SiIn [P6₃mc, no. 186]
functional: PBE+D3(BJ)
remark: doubtful: it includes the strain energy of another functional's geometry
energy relative to the I-4m2 structure: 131.8 meV/atom